Simulation summary

GaFeLa2O6 (P21/c) (gap: HSE06, wavelength: 589, thickness: 500) was studied in r²SCAN+U with independent particles and HSE06's gap, where its variation of the optical absorption onset with polarisation equals 0.04 eV, its linear absorption coefficient at a wavelength of 589 nm equals 0.00 per μm, its theoretical maximum solar cell efficiency for a film 500 nm thick equals 0.2 %, its high-frequency dielectric constant ε_∞ in the independent-particle approximation equals 4.58 and its V-number equals 26.9.